{"formula": "Ca-doped antipolar orthorhombic Pbca Hf0.5Zr0.5O2 with 3.12% Ca on the cation sites and 1.56% charge-compensating O vacancies on the O sites", "case": "in-plane lattice fixed to the polar phase's (001) plane at -3% biaxial strain, most stable orientation of this phase, one Zr16Hf15CaO63 special quasirandom structure", "xc": "r2SCAN+rVV10", "effective coordination number (ECN) of Ca": 6.0, "mean bond length of calcium atoms [Å]": 2.296, "effective coordination number (ECN) of Hf": 6.7, "mean bond length of hafnium atoms [Å]": 2.121, "effective coordination number (ECN) of Zr": 6.7, "mean bond length of zirconium atoms [Å]": 2.140}